First-principles data

compound & space group & system & method & remark & specific surface energy [J/m²] \\
\hline
Ga$_2$SbBi (11$\bar{2}$0) surface & No. 160 & d$_{slab}$ = 8.9 Å & PET-OMat-S (machine-learned potential) & - & 0.4 \\
GeSiO$_4$ (010) surface & No. 14 & d$_{slab}$ = 10.9 Å & PBE+D3 & doubtful: it includes the strain energy of another functional's geometry & 1.1 \\